Calculated properties

compound & symmetry & theory & result \\
\hline
triclinic TcGa7Si8O28 & P1 & DFT (r2SCAN) & ρ 4.34 g/cc; E_compound − E_competing phases 129 meV/atom; cohesive energy 5.68 eV atom⁻¹ \\
triclinic Be8Ge8P15N & P1 & DFT (r2SCAN) & ρ 3.49 g/cc; E_compound − E_competing phases 63 meV/atom; cohesive energy 3.98 eV atom⁻¹ \\
orthorhombic La3AsTe3 & Pnma & r2SCAN+rVV10 & ρ 6.23 g/cc; E_compound − E_competing phases 97 meV/atom; cohesive energy 5.10 eV atom⁻¹ \\
YNiGe & Pnma & DFT (r2SCAN) & ρ 6.92 g/cc; E_compound − E_competing phases -35 meV/atom; cohesive energy 5.05 eV atom⁻¹; density of states at the Fermi level 0.54 per eV per atom \\
tetragonal Ta4AlKTe4 & P4/m & r2SCAN+rVV10 & ρ 5.76 g/cc; E_compound − E_competing phases -2 meV/atom; cohesive energy 5.35 eV atom⁻¹; density of states at the Fermi level 0.08 per eV per atom \\
monoclinic PtSi15O32 & C2/m & r2SCAN0 & ρ 5.00 g/cc; E_compound − E_competing phases 147 meV/atom \\
trigonal WAl2O6 & P-31m & DFT (r2SCAN) & ρ 6.62 g/cc; E_compound − E_competing phases 35 meV/atom; cohesive energy 6.41 eV atom⁻¹ \\
rhombohedral Sn5Ru8Ta3 & R-3m & DFT (r2SCAN) & ρ 12.42 g/cc; E_compound − E_competing phases 34 meV/atom; cohesive energy 5.92 eV atom⁻¹; density of states at the Fermi level 0.41 per eV per atom \\
tetragonal CuPd2Hf & I4/mmm & DFT (r2SCAN) & ρ 12.38 g/cc; E_compound − E_competing phases 21 meV/atom; cohesive energy 5.26 eV atom⁻¹; density of states at the Fermi level 0.37 per eV per atom \\
Ba2YO3 & I4mm & r2SCAN+rVV10 & ρ 5.23 g/cc; E_compound − E_competing phases 64 meV/atom; cohesive energy 5.90 eV atom⁻¹; density of states at the Fermi level 0.04 per eV per atom \\
cubic Ta2Al2Cu3LaO12 & Pn-3 & DFT (r2SCAN) & ρ 7.52 g/cc; E_compound − E_competing phases 67 meV/atom; cohesive energy 6.20 eV atom⁻¹; density of states at the Fermi level 0.43 per eV per atom \\
TiTa(PO4)3 & R-3 & DFT (r2SCAN) & ρ 3.61 g/cc; E_compound − E_competing phases -16 meV/atom; cohesive energy 6.10 eV atom⁻¹ \\
orthorhombic RbF·H2O & Pmma & DFT (r2SCAN) & ρ 2.79 g/cc; E_compound − E_competing phases 14 meV/atom; cohesive energy 3.61 eV atom⁻¹ \\
Ta4C3 & R3m & DFT (r2SCAN) & ρ 14.67 g/cc; E_compound − E_competing phases 59 meV/atom; cohesive energy 8.47 eV atom⁻¹; density of states at the Fermi level 0.19 per eV per atom \\
trigonal SnZr4B2N2 & P3m1 & DFT (r2SCAN) & ρ 7.16 g/cc; E_compound − E_competing phases 17 meV/atom; cohesive energy 6.65 eV atom⁻¹; density of states at the Fermi level 0.14 per eV per atom \\
tetragonal IrW17Ta2 & P4/nmm & DFT (r2SCAN) & ρ 19.03 g/cc; cohesive energy 7.98 eV atom⁻¹; density of states at the Fermi level 0.368 per eV per atom \\